DFT results

formula	symmetry	system	method	result	experimental value
monoclinic sodium hydroxide(010) surface	-	6.7 Å thin film	PBEsol	slab thickness between the outermost nuclei 5.887 angstrom; min. internuclear distance 0.982 angstrom	-
orthorhombic NaGeNO(100) surface	Pca21	8.4 Å thin film	PBEsol	mean NN distance 1.888 angstrom; slab thickness between the outermost nuclei 6.872 angstrom; min. internuclear distance 1.726 angstrom	-
L11 NiCu	R-3m	(10-10) surface, 3.6 Å film	PBEsol	surface energy per unit area 2.32 J/m2	-
pyrite copper disulfide(001) surface	-	8.6 Å thin film	PBEsol	computed Eg 0.00 eV	bulk CuS2 (pyrite, Pa-3): band gap 0 eV (a metal, no gap)
ScInN2	-	(110)-oriented slab, ~9 Å slab cut parallel to {100} of the cubic parent structure, with Al occupying the outermost Sc sites	PBEsol	electron affinity 4.19 eV	-
tetragonal Ni12Ge2AlSi	I4/mmm	-	PBE	mean atomic volume 11.3 Å³ per atom	-
greenockite (cadmium sulfide)	-	Ga at the Cd position, 1-in-18 replacement	PBE	computed largest eigenvalue gap in the neighborhood of the Fermi level 1.084 eV; computed gap between the highest occupied and lowest unoccupied levels 0.000 eV	undoped CdS (P63mc): band gap 2.42 eV (bulk)
trigonal VZrTiN3	P3m1	C at the N position (next to 3 Ti and 3 V), 1-in-12 replacement	PBEsol	substitution energy 1.41 eV	-